Simulation summary

Task: estimate the DFT (r2SCAN) result for LuCu2ScS4 (P3m1) (temperature: 300).
Answer: largest eigenvalue of κ_lat (r2SCAN, phonon BTE, T = 300 K) 4.97 W m-1 K-1, Tr(κL)/3 of the isotopically pure material at 300 K (BTE, r2SCAN functional) 4.29 W m-1 K-1, relative weight of four-phonon processes in the scattering of heat-conducting phonons at 300 K (r2SCAN Boltzmann transport) 11.8 %, cutoff MFP giving half of the total lattice thermal conductivity at 300 K by the BTE with the r2SCAN meta-GGA 72.9 nm, lattice contribution to the thermal conductivity along a at 300 K (Boltzmann transport, r2SCAN functional) 4.97 W m-1 K-1 and κ_lat,b (300 K, BTE, r2SCAN) 4.97 W m-1 K-1

Task: estimate the DFT (r2SCAN) result for beta-NaFeO2-type ZnGeN2.
Answer: largest eigenvalue of κ_lat (r2SCAN, phonon BTE, T = 300 K) 65.20 W m-1 K-1

Q: What does DFT (r2SCAN) give for ZnCoS2 (P-4m2) (temperature: 300) (remark: without scattering by spins)?
A: The largest eigenvalue of κ_lat (r2SCAN, phonon BTE, T = 300 K) is 44.27 W m-1 K-1, the Tr(κL)/3 of the isotopically pure material at 300 K (BTE, r2SCAN functional) is 46.68 W m-1 K-1, the lattice contribution to the thermal conductivity along a at 300 K (Boltzmann transport, r2SCAN functional) is 44.27 W m-1 K-1, the κ_lat,b (300 K, BTE, r2SCAN) is 44.27 W m-1 K-1 and the phonon thermal conductivity along the c axis at 300 K from r2SCAN Boltzmann transport calculations is 40.37 W m-1 K-1.

Task: estimate the DFT (r2SCAN) result for AlSbO4 (I41md) (temperature: 300).
Answer: largest eigenvalue of κ_lat (r2SCAN, phonon BTE, T = 300 K) 31.66 W m-1 K-1, Tr(κL)/3 of the isotopically pure material at 300 K (BTE, r2SCAN functional) 29.72 W m-1 K-1, relative weight of four-phonon processes in the scattering of heat-conducting phonons at 300 K (r2SCAN Boltzmann transport) 2.0 %, cutoff MFP giving half of the total lattice thermal conductivity at 300 K by the BTE with the r2SCAN meta-GGA 84.6 nm, lattice contribution to the thermal conductivity along a at 300 K (Boltzmann transport, r2SCAN functional) 28.42 W m-1 K-1 and κ_lat,b (300 K, BTE, r2SCAN) 28.42 W m-1 K-1

Task: estimate the r²SCAN+rVV10 result for TlCu2TaTe4 (C2) (temperature: 300).
Answer: largest eigenvalue of κ_lat (r2SCAN, phonon BTE, T = 300 K) 0.38 W m-1 K-1, Tr(κL)/3 of the isotopically pure material at 300 K (BTE, r2SCAN functional) 0.28 W m-1 K-1, relative weight of four-phonon processes in the scattering of heat-conducting phonons at 300 K (r2SCAN Boltzmann transport) 23.0 %, cutoff MFP giving half of the total lattice thermal conductivity at 300 K by the BTE with the r2SCAN meta-GGA 2.8 nm, lattice contribution to the thermal conductivity along a at 300 K (Boltzmann transport, r2SCAN functional) 0.17 W m-1 K-1 and κ_lat,b (300 K, BTE, r2SCAN) 0.38 W m-1 K-1

Q: What does r²SCAN+D4 give for GeSi2As (P-3m1) (temperature: 300)?
A: The largest eigenvalue of κ_lat (r2SCAN, phonon BTE, T = 300 K) is 58.68 W m-1 K-1, the Tr(κL)/3 of the isotopically pure material at 300 K (BTE, r2SCAN functional) is 44.61 W m-1 K-1, the relative weight of four-phonon processes in the scattering of heat-conducting phonons at 300 K (r2SCAN Boltzmann transport) is 7.4 %, the cutoff MFP giving half of the total lattice thermal conductivity at 300 K by the BTE with the r2SCAN meta-GGA is 192.1 nm, the lattice contribution to the thermal conductivity along a at 300 K (Boltzmann transport, r2SCAN functional) is 58.68 W m-1 K-1 and the κ_lat,b (300 K, BTE, r2SCAN) is 58.68 W m-1 K-1.

Q: What does DFT (r2SCAN) give for Zn3BeS4 (P-43m) (temperature: 300)?
A: The largest eigenvalue of κ_lat (r2SCAN, phonon BTE, T = 300 K) is 17.96 W m-1 K-1, the Tr(κL)/3 of the isotopically pure material at 300 K (BTE, r2SCAN functional) is 19.32 W m-1 K-1, the relative weight of four-phonon processes in the scattering of heat-conducting phonons at 300 K (r2SCAN Boltzmann transport) is 9.2 %, the cutoff MFP giving half of the total lattice thermal conductivity at 300 K by the BTE with the r2SCAN meta-GGA is 157.2 nm, the lattice contribution to the thermal conductivity along a at 300 K (Boltzmann transport, r2SCAN functional) is 17.96 W m-1 K-1 and the κ_lat,b (300 K, BTE, r2SCAN) is 17.96 W m-1 K-1.

Task: estimate the DFT (r2SCAN) result for Mg2CdV2O8 (P21/c).
Answer: largest eigenvalue of κ_lat (r2SCAN, phonon BTE, T = 300 K) 3.11 W m-1 K-1

Q: What does r²SCAN+rVV10 give for CdAl2SiN4 (Pnma)?
A: The largest eigenvalue of κ_lat (r2SCAN, phonon BTE, T = 300 K) is 41.68 W m-1 K-1.

Q: What does DFT (r2SCAN) give for NaCoGe2O6 (Cm) (temperature: 300)?
A: The largest eigenvalue of κ_lat (r2SCAN, phonon BTE, T = 300 K) is 17.23 W m-1 K-1, the Tr(κL)/3 of the isotopically pure material at 300 K (BTE, r2SCAN functional) is 11.51 W m-1 K-1, the relative weight of four-phonon processes in the scattering of heat-conducting phonons at 300 K (r2SCAN Boltzmann transport) is 12.4 %, the cutoff MFP giving half of the total lattice thermal conductivity at 300 K by the BTE with the r2SCAN meta-GGA is 23.2 nm, the lattice contribution to the thermal conductivity along a at 300 K (Boltzmann transport, r2SCAN functional) is 17.22 W m-1 K-1 and the κ_lat,b (300 K, BTE, r2SCAN) is 15.41 W m-1 K-1.

Q: What does DFT (r2SCAN) give for NdCu2BS4 (P3121) (temperature: 300)?
A: The largest eigenvalue of κ_lat (r2SCAN, phonon BTE, T = 300 K) is 2.45 W m-1 K-1, the Tr(κL)/3 of the isotopically pure material at 300 K (BTE, r2SCAN functional) is 2.41 W m-1 K-1, the relative weight of four-phonon processes in the scattering of heat-conducting phonons at 300 K (r2SCAN Boltzmann transport) is 6.0 %, the cutoff MFP giving half of the total lattice thermal conductivity at 300 K by the BTE with the r2SCAN meta-GGA is 57.3 nm, the lattice contribution to the thermal conductivity along a at 300 K (Boltzmann transport, r2SCAN functional) is 2.45 W m-1 K-1 and the κ_lat,b (300 K, BTE, r2SCAN) is 2.45 W m-1 K-1.

Q: What does DFT (r2SCAN) give for BeGaBO4 (R3) (temperature: 300)?
A: The largest eigenvalue of κ_lat (r2SCAN, phonon BTE, T = 300 K) is 27.13 W m-1 K-1, the Tr(κL)/3 of the isotopically pure material at 300 K (BTE, r2SCAN functional) is 21.55 W m-1 K-1, the relative weight of four-phonon processes in the scattering of heat-conducting phonons at 300 K (r2SCAN Boltzmann transport) is 3.5 %, the cutoff MFP giving half of the total lattice thermal conductivity at 300 K by the BTE with the r2SCAN meta-GGA is 197.4 nm, the lattice contribution to the thermal conductivity along a at 300 K (Boltzmann transport, r2SCAN functional) is 18.37 W m-1 K-1 and the κ_lat,b (300 K, BTE, r2SCAN) is 18.37 W m-1 K-1.

Q: What does DFT (r2SCAN) give for MgZnS2 (P-4m2) (temperature: 300, grain: 20)?
A: The largest eigenvalue of κ_lat (r2SCAN, phonon BTE, T = 300 K) is 18.83 W m-1 K-1, the Tr(κL)/3 of the isotopically pure material at 300 K (BTE, r2SCAN functional) is 18.51 W m-1 K-1, the relative weight of four-phonon processes in the scattering of heat-conducting phonons at 300 K (r2SCAN Boltzmann transport) is 9.2 %, the cutoff MFP giving half of the total lattice thermal conductivity at 300 K by the BTE with the r2SCAN meta-GGA is 97.5 nm, the lattice contribution to the thermal conductivity along a at 300 K (Boltzmann transport, r2SCAN functional) is 18.83 W m-1 K-1 and the κ_lat,b (300 K, BTE, r2SCAN) is 18.83 W m-1 K-1.

Q: What does r²SCAN+rVV10 give for Ag2InGaTe4 (I-4) (temperature: 300)?
A: The largest eigenvalue of κ_lat (r2SCAN, phonon BTE, T = 300 K) is 1.48 W m-1 K-1, the Tr(κL)/3 of the isotopically pure material at 300 K (BTE, r2SCAN functional) is 1.48 W m-1 K-1, the relative weight of four-phonon processes in the scattering of heat-conducting phonons at 300 K (r2SCAN Boltzmann transport) is 30.0 %, the cutoff MFP giving half of the total lattice thermal conductivity at 300 K by the BTE with the r2SCAN meta-GGA is 70.1 nm, the lattice contribution to the thermal conductivity along a at 300 K (Boltzmann transport, r2SCAN functional) is 1.48 W m-1 K-1 and the κ_lat,b (300 K, BTE, r2SCAN) is 1.48 W m-1 K-1.

Q: What does DFT (r2SCAN) give for NaYO2 (R-3m) (temperature: 300)?
A: The largest eigenvalue of κ_lat (r2SCAN, phonon BTE, T = 300 K) is 10.26 W m-1 K-1, the Tr(κL)/3 of the isotopically pure material at 300 K (BTE, r2SCAN functional) is 8.28 W m-1 K-1, the relative weight of four-phonon processes in the scattering of heat-conducting phonons at 300 K (r2SCAN Boltzmann transport) is 11.8 %, the cutoff MFP giving half of the total lattice thermal conductivity at 300 K by the BTE with the r2SCAN meta-GGA is 20.5 nm, the lattice contribution to the thermal conductivity along a at 300 K (Boltzmann transport, r2SCAN functional) is 10.26 W m-1 K-1 and the κ_lat,b (300 K, BTE, r2SCAN) is 10.26 W m-1 K-1.

Q: What does r²SCAN+rVV10 give for BeTe (P63mc)?
A: The largest eigenvalue of κ_lat (r2SCAN, phonon BTE, T = 300 K) is 62.94 W m-1 K-1.

Task: estimate the DFT (r2SCAN) result for CuZn2Au3Si2Te8 (P-4) (temperature: 300).
Answer: largest eigenvalue of κ_lat (r2SCAN, phonon BTE, T = 300 K) 0.36 W m-1 K-1, Tr(κL)/3 of the isotopically pure material at 300 K (BTE, r2SCAN functional) 0.35 W m-1 K-1, relative weight of four-phonon processes in the scattering of heat-conducting phonons at 300 K (r2SCAN Boltzmann transport) 23.4 %, cutoff MFP giving half of the total lattice thermal conductivity at 300 K by the BTE with the r2SCAN meta-GGA 3.9 nm, lattice contribution to the thermal conductivity along a at 300 K (Boltzmann transport, r2SCAN functional) 0.36 W m-1 K-1 and κ_lat,b (300 K, BTE, r2SCAN) 0.36 W m-1 K-1

Task: estimate the r²SCAN+rVV10 result for Be3TeSe2 (Cc) (temperature: 300).
Answer: largest eigenvalue of κ_lat (r2SCAN, phonon BTE, T = 300 K) 44.49 W m-1 K-1, Tr(κL)/3 of the isotopically pure material at 300 K (BTE, r2SCAN functional) 64.32 W m-1 K-1, relative weight of four-phonon processes in the scattering of heat-conducting phonons at 300 K (r2SCAN Boltzmann transport) 5.5 %, cutoff MFP giving half of the total lattice thermal conductivity at 300 K by the BTE with the r2SCAN meta-GGA 219.0 nm, lattice contribution to the thermal conductivity along a at 300 K (Boltzmann transport, r2SCAN functional) 43.21 W m-1 K-1 and κ_lat,b (300 K, BTE, r2SCAN) 38.74 W m-1 K-1

Task: estimate the r²SCAN+rVV10 result for Cd2SbAs (Pca21).
Answer: largest eigenvalue of κ_lat (r2SCAN, phonon BTE, T = 300 K) 1.19 W m-1 K-1

Q: What does DFT (r2SCAN) give for PmCu2BS4 (P3121) (temperature: 300)?
A: The largest eigenvalue of κ_lat (r2SCAN, phonon BTE, T = 300 K) is 2.03 W m-1 K-1, the Tr(κL)/3 of the isotopically pure material at 300 K (BTE, r2SCAN functional) is 2.04 W m-1 K-1, the relative weight of four-phonon processes in the scattering of heat-conducting phonons at 300 K (r2SCAN Boltzmann transport) is 6.6 %, the cutoff MFP giving half of the total lattice thermal conductivity at 300 K by the BTE with the r2SCAN meta-GGA is 41.5 nm, the lattice contribution to the thermal conductivity along a at 300 K (Boltzmann transport, r2SCAN functional) is 2.03 W m-1 K-1 and the κ_lat,b (300 K, BTE, r2SCAN) is 2.03 W m-1 K-1.

Q: What does r²SCAN+rVV10 give for In2Se3 (R3m) (temperature: 300)?
A: The largest eigenvalue of κ_lat (r2SCAN, phonon BTE, T = 300 K) is 4.57 W m-1 K-1, the Tr(κL)/3 of the isotopically pure material at 300 K (BTE, r2SCAN functional) is 3.39 W m-1 K-1, the relative weight of four-phonon processes in the scattering of heat-conducting phonons at 300 K (r2SCAN Boltzmann transport) is 9.8 %, the cutoff MFP giving half of the total lattice thermal conductivity at 300 K by the BTE with the r2SCAN meta-GGA is 29.2 nm, the lattice contribution to the thermal conductivity along a at 300 K (Boltzmann transport, r2SCAN functional) is 4.57 W m-1 K-1 and the κ_lat,b (300 K, BTE, r2SCAN) is 4.57 W m-1 K-1.
Experimentally, In2Se3 (β, R-3m) has a thermal conductivity of 4 W/(m K) (in the basal plane, 5 nm thick layer, micro-Raman with FEA).

Task: estimate the DFT (r2SCAN) result for 2H-CuScO2 (temperature: 300).
Answer: largest eigenvalue of κ_lat (r2SCAN, phonon BTE, T = 300 K) 33.24 W m-1 K-1, Tr(κL)/3 of the isotopically pure material at 300 K (BTE, r2SCAN functional) 25.49 W m-1 K-1, relative weight of four-phonon processes in the scattering of heat-conducting phonons at 300 K (r2SCAN Boltzmann transport) 12.1 %, cutoff MFP giving half of the total lattice thermal conductivity at 300 K by the BTE with the r2SCAN meta-GGA 109.7 nm and phonon thermal conductivity along the c axis at 300 K from r2SCAN Boltzmann transport calculations 33.24 W m-1 K-1

Q: What does DFT (r2SCAN) give for GaAlO3 (R-3) (temperature: 300)?
A: The largest eigenvalue of κ_lat (r2SCAN, phonon BTE, T = 300 K) is 17.56 W m-1 K-1, the Tr(κL)/3 of the isotopically pure material at 300 K (BTE, r2SCAN functional) is 16.20 W m-1 K-1, the relative weight of four-phonon processes in the scattering of heat-conducting phonons at 300 K (r2SCAN Boltzmann transport) is 3.9 %, the cutoff MFP giving half of the total lattice thermal conductivity at 300 K by the BTE with the r2SCAN meta-GGA is 66.2 nm, the lattice contribution to the thermal conductivity along a at 300 K (Boltzmann transport, r2SCAN functional) is 15.33 W m-1 K-1 and the κ_lat,b (300 K, BTE, r2SCAN) is 15.33 W m-1 K-1.

Q: What does DFT (r2SCAN) give for Ge9O3N10 (P21/m)?
A: The largest eigenvalue of κ_lat (r2SCAN, phonon BTE, T = 300 K) is 42.62 W m-1 K-1.